Crystal & System & Theory & Remark & Result \\
\hline
the gas-phase reaction Zn(acnac)2 → Zn(acnac) + acnac & acnac: 4-methylamino-3-penten-2-onato & PBE0-D3(BJ) & - & r(Zn-N), leaving ligand, reactant geometry 1.971 Å; r(Zn-O), leaving ligand, reactant geometry 1.943 Å; cumulative Wiberg-Mayer bond order of the leaving ligand to the remaining fragment 0.46; atoms-in-molecules (AIM) charge on the leaving ligand in the reactant -0.65 e; electronic dissociation energy to unrelaxed fragments 459 kJ mol⁻¹ \\
gas-phase reaction ZnMe2(NCMe) → ZnMe2 + MeCN & NCMe: acetonitrile & PBE0-D3(BJ) & a ligand is only loosely held & r(Zn-N), leaving ligand, reactant geometry 2.612 Å; cumulative Wiberg-Mayer bond order of the leaving ligand to the remaining fragment 0.04; atoms-in-molecules (AIM) charge on the leaving ligand in the reactant 0.02 e; electronic dissociation energy to unrelaxed fragments 21 kJ mol⁻¹ \\
gas-phase reaction ZnEt2(NH3) → ZnEt2 + NH3 & - & PBE0-D3(BJ) & - & r(Zn-N), leaving ligand, reactant geometry 2.338 Å; cumulative Wiberg-Mayer bond order of the leaving ligand to the remaining fragment 0.10; relaxed force constant of the bond that breaks 27 N/m; atoms-in-molecules (AIM) charge on the leaving ligand in the reactant 0.07 e; electronic dissociation energy to unrelaxed fragments 51 kJ mol⁻¹ \\
the gas-phase reaction Zn(NEt2)2 → Zn(NEt2) + NEt2 & - & PBE0-D3(BJ) & - & r(Zn-N), leaving ligand, reactant geometry 1.801 Å; cumulative Wiberg-Mayer bond order of the leaving ligand to the remaining fragment 0.53; relaxed force constant of the bond that breaks 347 N/m; atoms-in-molecules (AIM) charge on the leaving ligand in the reactant -0.53 e; electronic dissociation energy to unrelaxed fragments 305 kJ mol⁻¹ \\